## substitutionally Ga-doped MgZnO$_{2}$ (Pmc21), Ga_Zn on 3.12% of the Zn sites, 6.6×10²⁰ cm⁻³, ordered alloy, periodically repeated neutral dopants, lattice constants fixed at the undoped r2SCAN values, no SOC
r2SCAN results
remark: the same calculation in HSE06 missed its lab check
ΔE$_{BM}$ (pristine host, rigid-band model, equal electron density): 0.760 eV
optical effective mass for the same electron doping modeled by a rigid Fermi-level shift in the undoped host: 0.439 mₑ
unscreened free-carrier plasma energy from rigid filling of the undoped host's conduction bands to the same electron concentration: 1.44 eV

## hydroxylated (0001) surface of α-Al$_{2}$O$_{3}$ with a bridging OH density of 15.3 nm⁻², surface O atom (bonded to H and 2 Al, and to Ga of the adsorbate; donating 2 H bonds to O; level with the adsorbate-free surface's top heavy atom; one of 3 alike) beside the adsorbed product of the step O-H* + Ga2Cl6 → O-Ga2Cl5* + HCl, coverage = 0.73/nm2
r2SCAN+rVV10 results
remark: the product may have lower forms
d_O-H: 0.99 Å
minimum O–Al bond length: 1.89 Å
O-Al bond length (max): 2.02 Å
surface–adsorbate O–Ga bond length: 2.02 Å
closest H···O contact among donated hydrogen bonds: 2.04 Å

## gas-phase ion-pair formation e⁻ + Y(iPr-fmd)3 → Y(iPr-fmd)2⁺ + iPr-fmd⁻ + e⁻, iPr-fmd: N,N'-diisopropylformamidinato
r2SCAN-D4//ωB97X-D3(BJ) results
remark: not checked against measurements
thermochemical threshold at 0 K: 7.15 eV

## amorphous oxide of In and Zn in the atomic ratio 1:3, H atom (neighbours Zn at 1.55 Å (which has 3 O), Zn at 1.74 Å (3 O); nearest O at 2.37 and 2.41 Å) at an O vacancy with one H 3.5 Å away (charge -1; as H on metal; the missing O was bonded to 1 In and 3 Zn; the metals nearest to the vacant site are Zn at 1.5 Å, Zn at 2.0 Å, Zn at 2.1 Å, In at 2.1 Å and In at 3.5 Å)
HSE06 on r2SCAN geometries results
remark: such values missed their lab check, which had only other elements; a learned potential made the glass; it may ionize in a larger cell; metals trap two of the electrons, and in HSE06 such forms are almost never as stable as charge +1
nuclear quadrupole coupling constant C_Q of ²H: 0.066 MHz
EFG asymmetry parameter η: 0.50

## F interstitial in an amorphous In-Zn mixed oxide (In:Zn = 5:1 by moles of metal)
DD-PBE0 results
remark: a learned potential made the glass; not checked against measurements; a lower hop is often missed; one hop doesn't show how mobile it is
σ(E$_{m}$,min) over sites, F single hop, q = -1: 0.47 eV

## hydroxylated m-HfO$_{2}$($\bar{1}$11) surface (OH coverage: 2.3 nm⁻² terminal, 2.3 nm⁻² bridging), band of the bend of OH bonded to two Hf (the 3rd highest in wavenumber of 5 such; 2 modes per cell) at the reacting site after the step O-H* + TiCl4 → O-TiCl3* + HCl, simulation cell of 1.3 nm²
PBEsol results
remark: not checked against measurements; the product may have lower forms; rough, from few k-points
infrared intensity per cell, sum of the two in-plane polarizations: 280 km/mol

## rutile germanium dioxide (space group P4$_{2}$/mnm), Zn-on-Ge substitution, charge +1, spin 3/2, about C2h symmetry, nucleus: O with 2 Ge at 1.84 to 1.89 Å and 1 Zn at 1.95 Å, 2.53 Å from the atom with the most spin, mean of 2 alike
HSE06 results
¹⁷O principal hyperfine coupling constant (smallest in magnitude): -0.23 MHz
¹⁷O HFC principal value A$_{ii}$ (second largest in magnitude): 0.32 MHz
largest-magnitude principal value of the ¹⁷O hyperfine tensor: -33.0 MHz
core-polarisation term of the isotropic ¹⁷O HFCC: 9.47 MHz

## amorphous In-Ga-Zn oxide (In:Ga:Zn = 2:1:1), O atom (bonded to 1 In, 1 Ga and 2 Zn; 2.26 Å from the defect) at interstitial H (charge -1; as a hydroxyl; nearest metals Zn at 2.4 Å, Zn at 2.4 Å, Ga at 2.8 Å, In at 2.9 Å and Ga at 3.0 Å)
LAK on r2SCAN geometries results
remark: such values missed their lab check; a learned potential made the glass; it may ionize in a larger cell; metals trap two of the electrons, and in HSE06 such forms are almost never as stable as charge +1
¹⁷O quadrupolar coupling constant C_Q: 3.86 MHz

## TiSi$_{2}$O$_{6}$ with an amorphous structure, one Xe atom, static structure, most stable location in one simulation box, center-to-nearest-atom distance in undisturbed glass: 3.15 Å, shortest contact: Xe···O 3.36 Å
r2SCAN+rVV10 results
remark: a learned potential made the glass; bonds of the glass change
highest harmonic frequency from the guest-only partial Hessian: 60 cm^-1
harmonic wavenumber ν̃ of the 2nd highest guest mode in a rigid glass matrix: 50 cm^-1
rigid-host harmonic frequency ω of guest mode 3 (in descending order of frequency): 40 cm^-1

## In3AlAs4 (space group P-43m), vanadium (V, which isn't a vacancy) on In's site, an ordered alloy, in the growth that favours it most, with chemical potentials relative to the elements of -1.36 eV for V and -0.72 eV for In
r2SCAN+rVV10 with HSE06 band edges results
remark: not checked against measurements
formation energy E$_{f}$ of the defect with charge +1 for a Fermi level at the top of the valence band: 1.20 eV
formation energy E$_{f}$ of the defect with charge 0 for a Fermi level at the top of the valence band: 1.24 eV
formation energy E$_{f}$ of the defect with charge -1 for a Fermi level at the top of the valence band: 2.60 eV
defect formation energy E^f for a mid-gap Fermi level: 1.24 eV

## nickel (Ni) (space group Fm$\bar{3}$m), diffusion of interstitial S, ferromagnetic phase
RPBE + harmonic transition-state theory results
remark: not checked against measurements; most of the impurity would be trapped at vacancies, so a measured diffusivity would be lower
common logarithm of the diffusion constant in m² s⁻¹ at 100 °C: -20.1
common logarithm of the diffusion constant in m² s⁻¹ at 400 °C: -13.5
common logarithm of the diffusion constant in m² s⁻¹ at 800 °C: -10.4
diffusion activation energy Q (from the slope of the Arrhenius plot at 400 °C): 1.09 eV
log10 D$_{0}$ (D$_{0}$ in m²/s, T = 400 °C): -5.3

## Pca2₁ HfO$_{2}$ with Mg on 3.12% and Ta on 6.25% of the cation sites, stress-free, Hf$_{29}$Ta$_{2}$MgO$_{64}$ SQS supercell, one configuration
r2SCAN+rVV10 results
average transverse effective charge Z*$_{T}$ of Ta: 6.18 e
average transverse effective charge Z*$_{T}$ of Hf: 5.21 e
average transverse effective charge Z*$_{T}$ of Mg: 2.39 e
average transverse effective charge Z*$_{T}$ of O: -2.59 e

## boron nitride (BN) (space group F$\bar{4}$3m), S-on-N substitution neighboring H in an interstitial position, lowest-energy configuration for each charge state
HSE06 results
remark: not checked against measurements
formation energy relative to the unstrained crystal at -1.5% hydrostatic volume strain, defect charge 0: 490 meV
formation energy relative to the unstrained crystal at +1.5% hydrostatic volume strain, defect charge 0: -479 meV
change in defect formation energy at -2% biaxial strain in the (001) plane, most favorable orientation, charge state 0: 1036 meV
change in defect formation energy at +2% biaxial strain in the (001) plane, most favorable orientation, charge state 0: -980 meV
formation enthalpy change of the defect in charge state 0 with uniaxial loading along [110] to -1% strain, preferred orientation: 252 meV
formation enthalpy change of the defect in charge state 0 with uniaxial loading along [110] to +1% strain, preferred orientation: -257 meV

## hexagonal La$_{2}$O$_{3}$ with a bare (0001) surface, O atom (bonded to C; O-C 1.15 Å) of intact adsorbed Mo(CO)6, coverage = 0.83/nm2
HSE06 ΔSCF on r2SCAN+rVV10 geometries results
remark: its lab check passed, but had no case like this; the substrate's O line converged slowly; a bond of the surface opens; a little less sure, as it converged slowly
O 1s CLS relative to the substrate component: 4.34 eV

## Ni3Si (space group Pm-3m), interstitial Cl, another low site, Cl next to 6 Ni, host Ni displaced off the lattice sites, 1.15 Å from the nearest ideal Ni site
r2SCAN+rVV10 on rescaled r2SCAN geometries results
remark: not checked against measurements; the small cell strains the interstitial, raising its energy
ΔE without ZPE vs. the lowest-energy r2SCAN site (Cl next to 6 Ni): 0.08 eV

## dimolybdenum carbide (Mo$_{2}$C) (space group Pbcn), Ti-on-Mo substitution
RPBE on r2SCAN geometries results
remark: not checked against measurements
solution energy of Ti relative to bulk Ti and bulk Mo: -1.30 eV